First-principles data

BLYP run on MgInAlO4 [Imma], neutral In vacancy, 28-atom cell, from the pure elements (remark: doubtful: it includes the strain energy of another functional's geometry) finished: formation energy = 6.6 eV
DFT (PBEsol) run on Sc4AlN5 [Immm], (010) surface, 4.4 Å film finished: ionisation energy = 3.6 eV
PBE+D3(BJ) run on ordered In0.25Ga0.75P (010) surface [Cm], film 9.8 angstroms in thickness finished: calculated band gap = 1.0 eV
DFT (PBEsol) run on LaMg3 (110) surface [Fm-3m], film 10.5 angstroms in thickness finished: vacuum work function = 3.6 eV
DFT (PBEsol) run on ordered Ge0.75Si0.25 [P3m1], V(Ge)[0] (site 5 of 6), supercell of 32 atoms, under germanium-rich conditions (remark: doubtful) finished: formation energy = 2.2 eV
r²SCAN+rVV10 run on GaHf2Sb3 [P-4m2] finished: electronic DOS in a window of about ±0.4 eV centered on the Fermi energy = 0.351 states/eV per atom
PBE0 run on ordered CsCl0.5Br0.5 [R-3m], Se(Br), 1-in-7 replacement finished: calculated maximum bandgap in the neighbourhood of the Fermi energy = 2.632 eV, calculated energy gap between occupied and unoccupied states = 2.396 eV, net μ_spin per cell = 1 μB, highest spin magnetic moment among all atomic sites = 0.514 μB
DFT (PBEsol) run on Nb2TaC3 (10-10) surface [P-3m1], film 5.4 angstroms in thickness finished: mean nearest-neighbour (NN) spacing = 2.046 Å, separation of the film's two opposite outermost atomic planes = 4.276 Å, shortest nearest-neighbor distance = 2.022 Å
rev-vdW-DF2 run on ordered Sn0.25Si0.25Ge0.5 (11-20) surface [R3m], hydrogen-terminated film, 8.3 Å thick (remark: doubtful: it includes the strain energy of another functional's geometry) finished: surface energy γ relative to the bulk crystal and gas-phase H2 = 0.399 J m⁻²
PBE+D3(BJ) run on 3C-SiC [F-43m] finished: calculated maximum bandgap in the neighbourhood of the Fermi energy = 1.375 eV, calculated energy gap between occupied and unoccupied states = 1.375 eV [expt.: band gap 2.36 eV (3C, 300 K)]
DFT-LDA run on ordered WS1.5Se0.5 [P3m1], S(Se)[0], 24 atoms per supercell finished: calculated maximum bandgap in the neighbourhood of the Fermi energy = 0.923 eV, calculated energy gap between occupied and unoccupied states = 0.923 eV
DFT-LDA run on ordered Ge0.5Si2.5N4 [Pm], V(N)[0] (site 8 of 8), 28 atoms per supercell (remark: doubtful: the k-mesh, or the interpolation on it, may be too coarse) finished: net μ_spin per cell = 0.376 μB
r2SCAN meta-GGA run on antifluorite Ir2P, As(P), 1-in-8 replacement finished: electronic DOS in a window of about ±0.4 eV centered on the Fermi energy = 0.310 states/eV per atom
MACE-MPA-0 (machine-learned potential) run on RuNi3GeSi [Pmn2_1] finished: cell volume per atom = 12 Å^3/atom
PBE+D3(BJ) run on ZrPCl [P3m1], S(Cl), +0.8% (0001) epitaxial strain, dopant fraction 1/9 finished: cell parameter a = 3.691 Å, unit-cell parameter c = 5.817 Å, mean dopant–neighbour distance over the 3 closest atoms = 2.583 Å, ΔV_atom/V_atom = -1.397 %
DFT (PBEsol) run on Bi2Nb3Ti3 (10-10) surface [R32], film 6.5 angstroms in thickness finished: electronic DOS in a window of about ±0.2 eV centered on the Fermi energy = 0.956 states/eV per atom
PBE+D3 run on Zn2STe [R3m], (11-20) surface, 8.2 Å film (remark: doubtful: it includes the strain energy of another functional's geometry) finished: surface formation energy = 0.4 J m⁻²
DFT (PBE) run on chalcopyrite MgGeP2 (110) surface, film 6.2 angstroms in thickness finished: mean nearest-neighbour (NN) spacing = 2.351 Å, separation of the film's two opposite outermost atomic planes = 4.778 Å, shortest nearest-neighbor distance = 2.212 Å
MACE-MPA-0 (machine-learned potential) run on Ni3Ti5Si8 [Pm] finished: formation energy from the elements = -0.6 eV per atom
vdW-DF run on CsK3I2Br2 [I4/mmm] (remark: doubtful) finished: m_h* (harmonic average over directions) = 1.066 mₑ
DFT (PBE) run on Ga2Zn3GeO8 [Cm] finished: cell volume per atom = 11 Å^3/atom
PET-OMAD-S (machine-learned potential) run on MoNb2N3 [P-6m2], B(N) (next to 3 Mo and 3 Nb), 1-in-12 replacement finished: substitutional energy = 1.0 eV
DFT (PBE) run on zinc-blende AlAs [F-43m] finished: density ρ = 3.587 g cm⁻³, mean nearest-neighbour (NN) spacing = 2.484 Å, mean separation ⟨d⟩ between aluminum and its 4 closest neighbors = 2.484 Å [expt.: density 3.76 g/cm³ (zincblende)]
PBE+D4 run on SbPO4 [P21/m], sheet, 1 layer finished: calculated direct band gap = 4.093 eV
DFT-LDA run on BiSb3Se6, Ti(Sb) (site 1 of 3) in a sheet, 1-in-6 replacement (remark: doubtful) finished: vacuum work function = 4.9 eV
HSE06@PBE run on Au4CaSrO8 [I-4], V(O)[0] (site 1 of 2), 28 atoms per supercell finished: calculated maximum bandgap in the neighbourhood of the Fermi energy = 2.305 eV, calculated energy gap between occupied and unoccupied states = 2.305 eV
optB88-vdW run on NbTaAsP (010) surface [Imm2], film 8.5 angstroms in thickness (remark: doubtful: it includes the strain energy of another functional's geometry) finished: surface formation energy = 2.7 J m⁻²
DFT (PBEsol) run on Li3Na3Cl4I2 [P2/m], V(Cl)[0] (site 2 of 2), 24-atom supercell, referenced to the pure elements finished: formation energy = 4.4 eV
DFT (PBE) run on HfTiCN (110) surface [P4/mmm], film 4.5 angstroms in thickness (remark: doubtful: it includes the strain energy of another functional's geometry) finished: surface formation energy = 1.4 J m⁻²
WC run on Na3As-type Na3Sb (10-10) surface, film 9.3 angstroms in thickness finished: vacuum work function = 3.1 eV
optB86b-vdW run on Sn3SiGe2 [Imm2] (remark: doubtful: it includes the strain energy of another functional's geometry) finished: formation energy from the elements = 0.1 eV per atom
r2SCAN meta-GGA run on GaAlInAs3 (110) surface [C222_1], film 11.0 angstroms in thickness finished: E_vac − E_CBM = 4.2 eV